First-principles data

Ti5Cu3Al2 [P3m1] was studied in PET-OMat-S (machine-learned potential), where its bulk modulus equals 99 GPa.
Pt5Co2Sn [I4/mmm] (on the lattice of Ni5Co2Sn) was studied in r²SCAN, where its bulk modulus equals 670 GPa.